Computed values

Calculations on RuAgP (F-43m) with MS1 yield a near-Fermi-level density of states (DOS, window half-width ≈ 0.2 eV) of 0.513 states/eV per atom and an average band velocity magnitude at EF of 5.843 10⁵ m/s.
With MS-PBEl, we obtain for Ru3Pd3Al5Ga (Cmm2) (remark: doubtful: it includes the strain energy of another functional's geometry) an E_f of -0.88 eV/atom.
Calculations on Ru3Ni2Co2 (R-3m) (in the Ru3Rh2Co2 lattice) with r2SCAN yield a net magnetic moment μ of 0.77 μB/atom.
Calculations on vacancy-ordered double perovskite cesium hexabromotellurate(IV) (Fm-3m) with r2SCAN yield a shear modulus (VRH average) of 6.52 GPa, a Young's modulus E in the Hill approximation of 16.45 GPa, an elastic tensor component C11 of 17.94 GPa, an elastic tensor component C12 of 8.26 GPa and an elastic tensor component C44 of 7.96 GPa.
Calculations on LaAgPb (P6_3mc) with LDA (remark: doubtful: it includes the strain energy of another functional's geometry) yield an E_f of -0.53 eV/atom.
Calculations on LiPt2 (Fd-3m) with HSE06 (remark: doubtful) yield a near-Fermi-level density of states (DOS, window half-width ≈ 0.2 eV) of 0.273 states/eV per atom.
Calculations on LiGaSnSe4 (Aem2) with r2SCAN yield an E − E(I-4 ordering) of 47.85 meV atom⁻¹.
With r2SCAN, we obtain for ordered Ba2.5Sr0.5Ti2O7 (Amm2) (+1% strain along the [001] axis, no transverse cell relaxation) an E(ε) − E(0) of 0.650 meV atom⁻¹ and a tension-positive uniaxial stress of 1.909 GPa.
With LDA, we obtain for ordered Hf0.8Zr0.2S0.2Te1.8 (Cm) (remark: doubtful: it includes the strain energy of another functional's geometry) an E_f of -0.90 eV/atom.
Calculations on ordered Zn0.5Hg0.5S (P2_1/m) with GLLB-SC yield a harmonic average of the effective mass of holes over crystal directions of 0.395 m₀.
With PET-OMAD-S (machine-learned potential), we obtain for metacinnabar (mercury(II) sulfide) (remark: doubtful: it includes the strain energy of another functional's geometry) a total energy with respect to the P3221 structure of -1.92 meV atom⁻¹.
Calculations on Mo3Fe2 (P4/mmm) with PBEsol yield an average volume per atom of 13.5 Å3/atom.
With r2SCAN, we obtain for Pt3Ni2 (P-1) (AFM stacking of FM (100) layers) a mass density of 17.05 g/cm^3 and a mean NN distance of 2.577 Å.
Calculations on CrAsS2 (C2/m) with SevenNet-l3i5 (machine-learned potential) (remark: doubtful: it relaxed to a cell whose proportions differ from the given one's by over 8%) yield an E_f of -0.45 eV/atom.
Calculations on TiWNi2Al4 (Pmm2) with HSE06 yield an E_f of -0.30 eV/atom.
Calculations on Lu3TiO (P4/mmm) (in the Gd3TiO lattice) with HSE06 yield a net magnetic moment μ of 0.63 μB/atom.